Simulation summary

formula & space group & theory & result \\
\hline
Y2Pt3CuGe4 & P-4m2 & r2SCAN & interband ε2 (0.5 eV) 46; interband ε2 (0.75 eV) 34; interband ε2 (1 eV) 26; interband ε2 (1.25 eV) 21; interband ε2 (1.5 eV) 16; interband ε2 (2 eV) 11 \\
ScZrCoRu & P4mm, #99 & r2SCAN & interband ε2 (3 eV) 18; interband ε2 (5 eV) 14 \\
SrPt4Si12 & Im-3, #204 & r2SCAN & interband ε2 (0.5 eV) 134; interband ε2 (0.75 eV) 64; interband ε2 (1 eV) 48; interband ε2 (1.25 eV) 27; interband ε2 (1.5 eV) 14; interband ε2 (2 eV) 9.7 \\
AgCuPSe4 & I-4, #82 & r²SCAN+rVV10 & interband ε2 (3 eV) 3.3; interband ε2 (5 eV) 6.4 \\
Sc2CuN & Cmcm, #63 & r2SCAN & interband ε2 (0.5 eV) 44; interband ε2 (0.75 eV) 28; interband ε2 (1 eV) 24; interband ε2 (1.25 eV) 21; interband ε2 (1.5 eV) 16; interband ε2 (2 eV) 12 \\
LaPtCuIn2 & P4/nmm & r2SCAN & interband ε2 (3 eV) 9.6; interband ε2 (5 eV) 7.6 \\
La2Ir2Ag & Immm & r2SCAN & interband ε2 (3 eV) 16; interband ε2 (5 eV) 8.0 \\
dinickel boride & Fm-3m, #225 & r2SCAN & interband ε2 (0.5 eV) 19; interband ε2 (0.75 eV) 18; interband ε2 (1 eV) 20; interband ε2 (1.25 eV) 23; interband ε2 (1.5 eV) 27; interband ε2 (2 eV) 18 \\